With PBE0-D3(BJ)//ωB97X-D3(BJ), we obtain for the reaction of Rh(OH)2F4 with H2O to form Rh(OH)3F3 and HF in the gas phase (remark: the same calculation in ωB97M-V missed its lab check on transition metals' reaction enthalpies) a 298 K reaction enthalpy of -8.3 kJ mol⁻¹.